Relaxed structures from a DFT study of these cases:
- an O vacancy with added 2 H near the interface of amorphous ZrO2 on amorphous Al2O3
- an O vacancy near the interface of amorphous ZrO2 on amorphous Al2O3

They can include metastable forms and reference structures, such as a clean host or a free molecule. Learned potentials proposed many of the starting structures, and made any amorphous part.

A periodic cell (Al52H2O157Zr40, charge +3, net moment 1 μB), relaxed in r2SCAN:
251
Lattice="11 0 0 0 11 0 0 0 23.5601" pbc="T T T"
O 0.691 4.53 0.108
Zr 10.999 6.558 0.175
Zr 1.094 9.486 0.29
Zr 4.588 2.262 0.417
O 2.301 0.151 0.518
O 9.584 3.105 0.51
O 3.823 5.383 0.492
O 6.931 7.188 0.545
Zr 8.081 1.811 0.783
O 9.862 8.192 0.99
Zr 7.902 8.882 0.993
Zr 4.388 10.017 1.042
O 1.351 7.656 1.45
O 4.278 7.758 1.447
O 8.486 10.926 1.382
O 0.822 1.927 1.625
O 7.431 4.946 1.567
O 6.202 9.79 1.77
Zr 5.385 5.758 1.889
O 4.278 1.047 1.99
O 4.978 3.646 2.034
Zr 10.973 3.779 2.126
O 10.169 5.765 2.082
O 0.575 9.972 2.254
O 6.93 1.621 2.579
Zr 2.006 0.597 2.743
O 3.194 9.825 2.73
Zr 10.62 8.195 2.905
O 1.65 4.283 2.98
O 8.444 8.961 3.08
Zr 8.346 5.349 3.334
Zr 2.956 7.876 3.268
O 3.932 6.105 3.38
O 6.663 6.67 3.377
Zr 7.397 10.77 3.359
Zr 5.168 2.326 3.579
O 9.521 3.587 3.604
O 1.181 7.073 3.935
O 3.275 1.568 4.125
O 9.006 0.695 4.248
O 6.986 3.934 4.201
O 9.421 6.994 4.32
O 0.959 0.746 4.486
Zr 2.702 4.843 4.522
O 6.052 9.604 4.471
O 4.441 3.845 4.718
O 10.955 9.062 4.818
Zr 7.472 7.944 4.856
Zr 8.354 2.51 5.028
O 6.455 1.505 5.205
O 3.426 8.261 5.26
Zr 10.382 10.834 5.52
O 1.722 3.357 5.622
O 7.56 6.012 5.728
Zr 0.086 7.159 5.743
O 8.537 9.547 5.73
Zr 5.918 4.702 5.939
Zr 2.348 1.41 5.965
O 1.681 5.844 6.057
Zr 4.803 9.45 6.138
O 4.181 0.417 6.348
O 10.055 1.986 6.29
O 10.222 5.395 6.427
O 4.244 5.837 6.449
O 6.457 8.294 6.641
O 7.742 3.526 6.715
O 1.382 10.838 6.806
O 4.917 3.224 7.173
Zr 0.719 4.155 7.199
O 1.028 8.064 7.325
Zr 5.825 1.377 7.399
Zr 2.938 6.921 7.426
O 7.832 0.753 7.634
Zr 8.476 5.349 7.573
Zr 7.892 9.519 7.648
O 9.993 10.439 7.586
O 1.606 2.363 7.935
O 8.984 7.543 7.9
O 6.415 5.351 7.996
O 3.684 8.757 7.97
O 5.857 10.31 7.988
Zr 9.567 1.594 8.242
O 10.018 3.762 8.426
Zr 0.79 9.834 8.395
O 1.525 5.593 8.52
Zr 5.108 4.222 8.945
O 4.072 1.01 9.03
O 6.215 2.448 9.213
O 3.924 6.188 9.396
O 0.045 0.737 9.538
Zr 4.342 10.005 9.515
O 8.595 5.617 9.618
O 3.224 3.664 9.705
O 8.592 9.499 9.662
Zr 2.196 1.714 9.792
Zr 9.476 7.484 9.936
O 2.201 10.468 9.863
O 8.965 2.176 10.123
O 0.357 8.49 10.068
O 5.909 8.478 10.164
Zr 2.139 5.2 10.369
O 0.883 3.633 10.616
Zr 9.598 4.084 10.594
O 5.697 10.882 10.914
Zr 5.515 1.87 11.015
O 5.545 4.149 11.005
Zr 4.734 7.126 11.014
O 10.691 6.013 11.055
O 3.501 8.726 11.136
Zr 7.344 9.689 11.242
Zr 10.144 0.94 11.457
O 3.602 1.736 11.471
O 8.427 7.826 11.605
Zr 1.477 9.143 11.643
O 1.229 1.428 11.84
O 8.181 0.437 11.966
O 3.105 6.133 12.04
O 8.278 4.449 12.15
O 10.181 2.818 12.277
Al 6.564 4.617 12.312
O 6.181 6.427 12.339
O 10.871 10.143 12.305
Al 0.886 3.213 12.385
Al 10.734 6.284 12.816
Al 2.702 1.272 12.943
O 6.423 2.245 12.858
O 1.013 7.564 12.977
Al 7.578 7.331 13.148
O 0.758 4.87 13.19
O 7.005 9.09 13.177
H 4.105 3.66 13.3
O 2.107 10.471 13.391
Al 8.094 1.427 13.517
O 2.233 2.962 13.555
H 5.064 5.904 13.684
O 9.12 6.316 13.68
Al 2.521 6.761 13.661
O 4.223 0.678 13.781
O 9.807 0.812 13.849
O 6.652 4.578 14.099
O 3.53 8.206 14.085
Al 0.277 10.738 14.08
Al 8.447 4.594 14.197
Al 5.586 1.61 14.326
Al 3.597 10.058 14.441
O 8.639 2.861 14.484
O 4.545 5.865 14.516
O 6.977 0.537 14.653
Al 1.545 4.163 14.849
Al 6.864 9.769 14.808
O 6.774 7.314 14.903
O 0.878 1.244 15.037
Al 10.226 2.175 15.091
O 2.082 5.895 15.194
Al 4.92 7.644 15.155
O 5.185 9.504 15.341
O 10.828 3.909 15.442
Al 5.477 4.532 15.384
O 10.809 9.683 15.397
O 5.223 2.759 15.638
O 8.203 9.233 15.82
O 8.429 5.243 15.975
O 3.103 10.866 15.958
Al 8.188 7.365 16.091
Al 2.174 1.39 16.226
O 2.38 3.237 16.161
O 9.964 7.132 16.366
O 9.675 1.266 16.505
Al 10.238 5.251 16.608
Al 9.298 10.465 16.563
Al 0.043 8.499 16.695
O 4.278 7.279 16.755
Al 2.318 6.319 16.975
O 5.844 4.922 17.074
O 1.628 7.973 17.332
Al 4.245 10.378 17.282
Al 5.525 2.368 17.421
Al 7.643 4.721 17.532
O 0.736 5.565 17.494
O 7.25 2.893 17.555
O 7.321 7.154 17.642
O 5.357 0.683 17.675
O 7.994 0.052 17.768
Al 8.54 1.717 17.751
O 10.321 9.724 17.818
O 2.478 1.573 17.927
Al 5.565 7.592 17.946
Al 2.519 3.421 17.962
O 9.572 4.438 18.108
O 3.179 5.194 18.066
O 5.437 9.307 18.11
O 2.879 10.122 18.422
O 4.382 3.165 18.577
Al 4.873 4.97 18.65
Al 6.732 10.361 18.772
Al 2.066 8.688 18.903
O 1.124 3.586 19.092
Al 0.134 5.094 19.189
O 9.138 2.093 19.331
O 7.589 5.161 19.271
O 5.266 6.592 19.325
Al 7.974 7.037 19.423
Al 10.63 10.413 19.427
Al 2.59 0.561 19.478
O 9.701 6.928 19.634
O 7.551 8.933 19.576
O 0.771 0.694 19.716
Al 8.784 3.875 19.788
O 0.631 9.032 19.868
O 1.074 6.274 20.198
O 3.005 7.949 20.169
O 6.632 0.467 20.254
Al 0.881 2.374 20.368
O 5.275 4.447 20.438
O 2.648 2.058 20.478
Al 3.893 3.247 20.613
Al 10.954 7.592 20.618
O 9.377 10.793 20.572
Al 8.21 1.292 20.691
O 10.246 4.253 20.724
O 3.669 10.691 20.766
O 7.78 3.051 21.027
Al 2.646 6.346 21.02
Al 5.732 6.104 21.116
O 7.232 7.054 21.125
Al 7.181 8.799 21.288
Al 5.219 0.327 21.441
O 2.911 4.572 21.356
Al 3.915 8.941 21.351
O 4.989 2.251 21.611
O 5.598 9.422 21.661
Al 6.327 3.477 21.821
O 4.341 6.972 21.888
O 0.374 2.422 22.091
O 0.062 8.099 22.326
Al 9.445 10.64 22.324
O 8.393 1.035 22.475
Al 10.3 3.872 22.539
O 6.396 5.095 22.515
O 8.297 9.312 22.561
O 1.985 6.424 22.746
O 9.37 5.521 22.922
O 3.109 8.912 23.043
O 0.002 10.967 23.041
Al 2.464 4.57 23.13
O 5.068 0.368 23.234
Al 1.229 1.541 23.448
O 2.714 2.793 23.431
O 6.525 2.743 23.498
Al 7.707 5.706 23.502
Al 3.492 7.108 23.514

A periodic cell (Al52H2O157Zr40, charge +4), relaxed in r2SCAN:
251
Lattice="11 0 0 0 11 0 0 0 23.5601" pbc="T T T"
O 0.695 4.493 0.134
Al 3.279 7.127 0.064
Zr 0.013 6.538 0.17
Zr 1.089 9.446 0.343
Zr 4.597 2.241 0.411
O 9.582 3.092 0.514
O 3.738 5.394 0.523
O 7.052 7.205 0.535
O 2.297 0.122 0.578
Zr 8.099 1.783 0.808
O 10.062 8.28 1.029
Zr 7.997 8.892 1.03
Zr 4.435 9.988 1.058
O 1.68 7.547 1.266
O 4.347 7.767 1.421
O 8.569 10.92 1.419
O 0.826 1.918 1.648
O 7.415 4.939 1.59
O 6.285 9.82 1.741
Zr 5.341 5.769 1.863
O 4.305 1.05 1.986
O 4.973 3.644 2.006
Zr 10.971 3.771 2.142
O 10.186 5.842 2.1
O 0.736 9.81 2.368
O 6.937 1.593 2.583
Zr 2.036 0.565 2.755
O 3.322 9.842 2.786
O 1.624 4.295 3
Zr 10.6 8.088 3.031
O 8.454 8.919 3.096
Zr 2.941 7.893 3.209
Zr 8.283 5.326 3.38
O 3.927 6.13 3.376
O 6.625 6.683 3.363
Zr 7.43 10.765 3.44
Zr 5.169 2.332 3.571
O 9.475 3.594 3.578
O 1.219 7.115 3.855
O 3.29 1.522 4.138
O 9.063 0.761 4.17
O 6.921 3.912 4.218
O 9.349 6.957 4.382
O 5.981 9.545 4.418
O 0.936 0.778 4.456
Zr 2.642 4.931 4.542
O 4.369 3.829 4.694
Zr 7.406 7.925 4.851
O 10.823 8.989 4.933
Zr 8.334 2.505 5.024
O 6.474 1.42 5.169
O 3.376 8.273 5.353
Zr 10.379 10.862 5.503
O 1.732 3.403 5.634
O 8.394 9.725 5.61
O 7.481 5.977 5.702
Zr 2.295 1.442 5.965
Zr 5.797 4.706 5.964
O 1.485 5.927 6.016
Zr 10.773 7.163 6.033
Zr 4.809 9.536 6.123
O 4.13 0.492 6.343
O 9.987 1.979 6.294
O 10.115 5.166 6.297
O 4.101 5.829 6.344
O 6.468 8.335 6.643
O 7.627 3.454 6.738
O 1.291 10.882 6.758
Zr 2.866 7.154 7.146
O 4.85 3.315 7.249
Zr 0.697 4.184 7.187
O 1.023 8.176 7.327
Zr 5.789 1.51 7.47
Zr 8.422 5.259 7.542
O 9.327 7.352 7.631
Zr 7.817 9.718 7.565
O 9.912 10.48 7.562
O 7.788 0.832 7.754
O 1.505 2.362 7.927
O 5.825 10.386 7.872
O 6.362 5.39 7.961
O 3.754 8.783 7.975
Zr 9.566 1.644 8.284
O 9.983 3.783 8.444
O 1.539 5.679 8.45
Zr 0.732 9.925 8.429
O 4.073 1.094 8.874
Zr 5.105 4.332 9.099
O 6.21 2.545 9.266
O 8.435 9.285 9.496
Zr 4.332 10.08 9.518
O 10.969 0.731 9.564
O 8.551 5.644 9.574
O 3.215 3.697 9.691
O 2.215 10.57 9.701
Zr 2.227 1.806 9.769
O 4.068 6.148 9.787
Zr 9.482 7.463 9.884
O 0.29 8.558 10.023
O 8.973 2.218 10.196
Zr 2.106 5.367 10.271
O 5.761 8.509 10.308
O 0.877 3.742 10.576
Zr 9.592 4.127 10.623
O 5.904 10.996 10.603
Zr 5.648 1.911 11.129
O 10.607 6.072 11.076
O 5.535 4.057 11.16
Zr 7.34 9.661 11.2
O 3.564 9.213 11.3
O 3.717 1.61 11.43
Zr 4.521 7.364 11.363
Zr 10.184 1.001 11.522
O 2.359 7.027 11.523
O 8.51 7.859 11.617
Zr 1.499 9.027 11.665
O 1.304 1.514 11.774
O 8.223 0.381 11.972
O 8.242 4.457 12.146
O 10.274 2.927 12.343
Al 0.982 3.323 12.336
Al 6.537 4.789 12.337
O 6.185 6.528 12.332
O 10.92 10.19 12.259
H 3.555 5.63 12.825
Al 10.646 6.38 12.834
Al 2.735 1.271 12.91
O 6.455 2.081 12.99
O 0.938 5.075 13.101
Al 7.585 7.357 13.129
O 6.959 9.091 13.143
O 0.76 7.709 13.242
O 2.104 10.427 13.389
O 2.286 3.005 13.517
Al 2.25 6.655 13.513
Al 8.091 1.308 13.584
O 9.061 6.29 13.707
O 4.209 0.64 13.825
O 9.842 0.792 13.836
H 4.2 5.52 13.943
O 3.575 8.031 13.918
O 6.662 4.525 14.086
Al 0.308 10.684 14.05
Al 8.444 4.521 14.161
Al 5.618 1.458 14.431
Al 3.58 9.978 14.396
O 8.648 2.796 14.502
O 7.009 0.387 14.748
Al 1.641 4.146 14.846
Al 6.845 9.599 14.845
O 4.572 5.67 14.865
O 6.77 7.354 14.919
O 0.924 1.219 14.993
Al 10.276 2.152 15.052
Al 4.872 7.482 15.126
O 2.075 5.892 15.195
O 5.12 9.409 15.349
O 10.883 3.911 15.353
O 10.808 9.685 15.409
Al 5.613 4.412 15.461
O 5.299 2.659 15.705
O 8.237 9.164 15.847
O 8.452 5.182 15.979
O 3.096 10.773 15.952
O 2.423 3.179 16.148
Al 8.216 7.306 16.092
Al 2.205 1.328 16.195
O 10.002 7.071 16.365
O 9.743 1.245 16.498
Al 9.341 10.428 16.544
Al 10.288 5.213 16.564
Al 0.067 8.46 16.667
O 4.237 7.283 16.791
Al 2.422 6.3 16.939
O 5.928 4.857 17.146
Al 4.309 10.259 17.21
O 1.635 7.918 17.331
Al 5.593 2.28 17.479
O 0.798 5.505 17.476
O 7.314 2.833 17.617
Al 7.711 4.663 17.556
O 5.402 0.587 17.677
O 7.351 7.106 17.659
O 8.065 0.025 17.787
Al 8.634 1.681 17.768
O 10.346 9.666 17.816
O 2.526 1.519 17.902
Al 2.582 3.366 17.935
Al 5.582 7.528 17.939
O 3.234 5.126 18.046
O 9.636 4.402 18.107
O 5.508 9.239 18.104
O 2.953 10.054 18.409
O 4.429 3.097 18.617
Al 4.918 4.914 18.67
Al 6.756 10.352 18.748
Al 2.097 8.631 18.891
O 1.178 3.529 19.073
Al 0.198 5.053 19.177
O 7.681 5.13 19.292
O 5.288 6.545 19.335
Al 2.615 0.515 19.432
O 9.22 2.066 19.363
Al 8 7.015 19.428
Al 10.653 10.36 19.415
O 7.607 8.926 19.598
O 0.8 0.647 19.682
O 9.72 6.917 19.662
Al 8.85 3.836 19.817
O 0.676 9 19.869
O 1.129 6.262 20.126
O 6.667 0.452 20.243
O 3.054 7.915 20.151
Al 0.878 2.315 20.364
O 2.666 2.015 20.458
O 5.336 4.418 20.456
Al 3.938 3.2 20.595
Al 0.006 7.559 20.62
O 9.415 10.761 20.577
Al 8.245 1.264 20.705
O 10.321 4.237 20.725
O 3.688 10.671 20.736
O 7.833 3.033 21.05
Al 2.688 6.308 20.997
O 7.213 7.042 21.105
Al 5.707 6.095 21.167
O 2.958 4.526 21.326
Al 7.22 8.786 21.315
Al 5.252 0.302 21.426
Al 3.934 8.87 21.384
O 5.028 2.216 21.595
O 5.619 9.406 21.621
Al 6.363 3.459 21.831
O 4.311 6.955 21.933
O 0.386 2.381 22.09
O 0.063 8.067 22.32
Al 9.485 10.619 22.332
O 8.409 0.997 22.488
O 6.409 5.085 22.549
Al 10.325 3.841 22.553
O 1.928 6.339 22.647
O 8.346 9.287 22.576
O 9.393 5.494 22.921
O 3.091 8.925 23.028
Al 2.458 4.535 23.103
O 0.027 10.951 23.069
O 5.051 0.333 23.212
O 2.721 2.756 23.408
Al 1.23 1.508 23.475
O 6.542 2.712 23.498
Al 7.738 5.676 23.537

A periodic cell (Al52H2O157Zr40, charge +1, net moment 1 μB), relaxed in r2SCAN:
251
Lattice="11 0 0 0 11 0 0 0 23.5601" pbc="T T T"
O 0.697 4.503 0.131
Al 3.271 7.131 0.085
Zr 0.013 6.552 0.163
Zr 4.611 2.234 0.411
Zr 1.1 9.458 0.362
O 9.596 3.09 0.513
O 3.724 5.402 0.539
O 7.051 7.223 0.532
O 2.303 0.138 0.566
Zr 8.118 1.774 0.819
O 10.066 8.28 1.03
Zr 8.004 8.905 1.047
Zr 4.464 9.973 1.056
O 1.646 7.55 1.275
O 4.36 7.765 1.423
O 8.592 10.916 1.403
O 0.837 1.931 1.647
O 7.434 4.958 1.587
O 6.296 9.81 1.767
Zr 5.357 5.776 1.855
O 4.327 1.042 1.981
O 4.991 3.64 1.992
Zr 10.997 3.79 2.143
O 10.202 5.852 2.102
O 0.727 9.826 2.366
O 6.955 1.582 2.58
Zr 2.063 0.58 2.748
O 3.311 9.843 2.744
O 1.631 4.316 3.022
Zr 10.625 8.078 3.03
O 8.482 8.925 3.104
Zr 2.977 7.904 3.281
Zr 8.302 5.337 3.38
O 3.94 6.116 3.357
O 6.641 6.689 3.362
Zr 7.431 10.759 3.469
Zr 5.186 2.332 3.561
O 9.501 3.597 3.569
O 1.226 7.104 3.905
O 3.295 1.554 4.103
O 9.092 0.752 4.16
O 6.953 3.903 4.189
O 9.387 6.962 4.377
O 6.013 9.541 4.44
O 0.97 0.747 4.453
Zr 2.695 4.928 4.566
O 4.417 3.838 4.684
Zr 7.442 7.93 4.855
Zr 8.359 2.498 5.005
O 10.869 8.979 4.952
O 6.504 1.415 5.138
O 3.425 8.299 5.255
Zr 10.401 10.847 5.496
O 1.79 3.366 5.611
O 8.418 9.728 5.599
O 7.528 5.968 5.67
Zr 5.856 4.703 5.935
Zr 2.347 1.401 5.956
Zr 10.909 7.139 6.01
O 1.592 5.886 6.069
Zr 4.788 9.475 6.142
O 4.166 0.44 6.3
O 10.034 1.976 6.278
O 10.175 5.168 6.258
O 4.178 5.861 6.318
O 7.685 3.462 6.696
O 6.506 8.313 6.653
O 1.312 10.857 6.755
O 4.859 3.279 7.196
Zr 0.713 4.118 7.155
O 1.11 8.089 7.389
Zr 5.769 1.448 7.453
Zr 8.482 5.264 7.512
Zr 2.945 6.932 7.465
O 9.371 7.333 7.623
Zr 7.821 9.707 7.557
O 9.929 10.455 7.557
O 7.796 0.825 7.681
O 1.552 2.326 7.907
O 6.416 5.348 7.926
O 5.836 10.365 7.91
O 3.745 8.767 7.966
Zr 9.576 1.62 8.259
O 9.996 3.754 8.416
O 1.511 5.532 8.443
Zr 0.747 9.857 8.405
O 4.019 1.026 8.914
Zr 5.091 4.308 9.003
O 6.193 2.506 9.215
O 3.981 6.174 9.29
O 0.006 0.728 9.531
O 8.568 5.607 9.546
O 8.393 9.286 9.487
Zr 4.342 10.041 9.542
O 3.236 3.639 9.706
Zr 2.254 1.788 9.765
O 2.188 10.417 9.807
Zr 9.46 7.46 9.877
O 0.12 8.665 10.005
O 8.958 2.185 10.143
O 5.749 8.491 10.208
Zr 2.112 5.333 10.318
O 5.881 0.001 10.645
O 0.838 3.71 10.605
Zr 9.595 4.091 10.591
O 2.251 7.294 10.819
Zr 5.601 1.931 11.069
O 5.535 4.114 11.072
O 10.603 6.06 11.071
Zr 4.401 7.267 11.176
Zr 7.277 9.616 11.18
O 3.689 9.219 11.449
Zr 10.183 0.919 11.475
O 3.695 1.63 11.462
Zr 1.573 9.099 11.539
O 8.433 7.824 11.587
O 1.289 1.47 11.775
O 8.233 0.341 11.95
O 8.231 4.472 12.115
O 10.206 2.826 12.3
Al 0.913 3.25 12.344
Al 6.516 4.826 12.284
O 6.103 6.55 12.287
O 10.931 10.155 12.284
H 3.248 6.022 12.603
Al 10.685 6.33 12.824
Al 2.729 1.255 12.922
O 6.457 2.114 12.922
Al 7.528 7.347 13.113
O 0.879 7.624 13.148
O 0.786 4.931 13.193
O 6.965 9.095 13.164
O 2.107 10.47 13.416
Al 8.105 1.336 13.516
O 2.242 2.966 13.528
O 9.068 6.307 13.686
O 4.224 0.666 13.839
Al 2.342 6.854 13.752
O 9.825 0.773 13.856
O 6.663 4.589 14.043
Al 8.441 4.547 14.117
Al 0.307 10.684 14.054
O 3.478 8.162 14.222
Al 5.63 1.518 14.388
Al 3.577 10.034 14.448
O 8.639 2.82 14.466
O 7.025 0.454 14.713
Al 1.555 4.099 14.829
O 4.559 5.721 14.824
Al 6.862 9.684 14.831
O 6.755 7.315 14.918
O 0.882 1.223 15.05
Al 10.232 2.136 15.074
H 3.633 5.595 15.134
Al 4.913 7.556 15.202
O 2.124 5.846 15.264
O 10.842 3.878 15.427
Al 5.638 4.484 15.426
O 5.176 9.473 15.399
O 10.811 9.669 15.414
O 5.301 2.736 15.646
O 8.223 9.174 15.835
O 8.421 5.197 15.973
O 3.09 10.815 15.976
Al 8.195 7.305 16.088
Al 2.188 1.347 16.226
O 2.402 3.208 16.164
O 9.982 7.08 16.365
O 9.676 1.237 16.506
Al 9.319 10.43 16.548
Al 10.244 5.2 16.596
Al 0.04 8.468 16.698
O 4.277 7.313 16.849
O 5.911 4.865 17.142
Al 2.3 6.288 17.069
Al 4.314 10.305 17.232
Al 5.55 2.341 17.431
O 1.615 7.937 17.354
O 0.736 5.507 17.504
O 5.347 0.666 17.613
O 7.281 2.84 17.591
Al 7.698 4.663 17.565
O 7.349 7.128 17.67
O 8.03 -0.001 17.8
Al 8.566 1.667 17.775
O 10.329 9.69 17.828
O 2.489 1.545 17.93
Al 2.537 3.38 17.97
Al 5.598 7.577 17.999
O 9.586 4.381 18.101
O 3.208 5.154 18.097
O 5.511 9.294 18.16
O 2.942 10.08 18.407
O 4.41 3.134 18.609
Al 4.917 4.941 18.683
Al 6.823 10.278 18.839
Al 2.108 8.669 18.904
O 1.141 3.543 19.11
Al 0.146 5.055 19.203
O 7.634 5.12 19.297
O 9.164 2.06 19.357
O 5.3 6.563 19.371
Al 10.662 10.377 19.432
Al 2.647 0.513 19.464
Al 8.001 6.976 19.46
O 9.735 6.867 19.637
O 0.819 0.644 19.72
O 7.616 8.864 19.652
Al 8.812 3.835 19.815
O 0.665 8.998 19.862
O 1.128 6.251 20.138
O 3.046 7.918 20.159
O 6.672 0.427 20.268
Al 0.938 2.318 20.379
O 2.697 2.008 20.477
O 5.325 4.421 20.471
Al 3.94 3.203 20.607
Al 10.997 7.549 20.603
O 9.418 10.771 20.582
Al 8.24 1.263 20.722
O 10.264 4.25 20.738
O 3.713 10.638 20.762
Al 2.686 6.311 21.007
O 7.816 3.029 21.063
Al 5.708 6.085 21.192
O 7.25 6.979 21.172
O 2.953 4.526 21.341
Al 5.248 0.278 21.446
Al 7.22 8.722 21.365
Al 3.94 8.878 21.389
O 5.034 2.213 21.606
O 5.634 9.369 21.684
Al 6.356 3.453 21.855
O 4.304 6.95 21.94
O 0.401 2.401 22.091
O 0.043 8.062 22.302
Al 9.49 10.614 22.336
O 8.424 0.997 22.493
Al 10.318 3.848 22.554
O 6.364 5.068 22.597
O 8.361 9.279 22.587
O 1.927 6.351 22.654
O 9.386 5.497 22.933
O 3.087 8.918 23.041
Al 2.461 4.541 23.113
O 0.037 10.953 23.061
O 5.08 0.333 23.227
O 2.73 2.766 23.422
Al 1.239 1.519 23.474
O 6.559 2.693 23.507
Al 7.727 5.697 23.524
